With r2SCAN+rVV10, we obtain for adsorbed HCl on bare Co(0001) (coverage 1.19 × 10¹⁴ cm⁻², molecular state) (remark: at best metastable, as a reacted form is lower in r2SCAN+rVV10) a shortest bond from adsorbate Cl to surface Co of 2.63 Å and a largest change in Cl-H bond length on adsorption of 0.012 Å.